First-principles data

formula  case  functional  remark  result
unsupported (010) nanosheet comprising 4 cationic layers of orthorhombic Pca21-HfO2  c as the polar axis, uptake of 2 H2O per surface in a 26 Å² cell  HSE06 on r2SCAN+rVV10 geometries  the same calculation in r2SCAN+rVV10 missed its lab check; the bare film is only metastable  E_ads per H2O on the clean slab (negative if exothermic) -1.632 eV
unsupported (101) nanosheet comprising 8 cationic layers of orthorhombic Pca21-ZrO2  bulk polarization along c, 1×2 supercell, F⁻ bound to the positive termination and F in place of O on the negative one, 1 of each per 74 Å² cell  PBEsol on r2SCAN+rVV10 geometries  not checked against measurements; includes the effect of the field from its faces' net charge; the bare film is only metastable  surface charge-pair formation energy E_f with respect to the clean film (per pair, HF in, H2O out, favorable if negative) -4.714 eV